DFT results

HSE06 (relaxed in HSE06) predicts that interstitial oxygen in amorphous InGaZnO₄ quenched at 270 K/ps (site where it relaxes to a peroxide ion in the 0 charge state, with one O coordinated to Zn at 1.91 and 1.98 Å and the other to Ga at 1.91 Å and Zn at 2.16 Å) (remark: a learned potential made the glass; not checked against measurements, and a related check on crystals missed; the RPA puts such levels lower in energy; one site in one model) has a trap depth Ec − Et (0/2−) of 1.07 eV.